Calculated properties

Compound & Case & Functional & Remark & Zr Bader charge (ground state) [e] & Zr Bader charge (core-hole state, incl. hole charge) [e] & Spread of the Zr 3d5/2 initial-state shifts across like atoms (highest minus lowest) [eV] \\
\hline
ZrO2(001) (monoclinic, clean surface) & surface Zr atom (bonded to 5 O, and to O of the adsorbate; 1.2 Å below the adsorbate-free surface's top heavy atom; one of 2 alike) beside reacted MoO2Cl2 (split into ClMoO2 (on O and Zr) and Cl (on Zr)), coverage 0.93 × 10¹⁴ cm⁻² & r2SCAN on r2SCAN+rVV10 geometries & the surface is metastable, as it has a lower form; other products may be lower & 2.63 & 2.71 & 0.14 \\